Simulation summary

## an O vacancy with 2 N in place of 2 O beside it near the interface of monoclinic HfO2(001) on amorphous SiO2, 0.2 Å into the monoclinic HfO2 from interface 1
r²SCAN results
remark: one site in one model; a metastable level in HSE06; involves a charge at which two N have bonded as N2 or its anion; the defect moves or rebonds away from this site; includes a wider rearrangement of the stack; the same calculation in HSE06 missed its lab check
trap energy above the monoclinic HfO2 valence band, +3/+2 transition: 1.35 eV
trap energy above the monoclinic HfO2 valence band, +2/+1 transition: 1.99 eV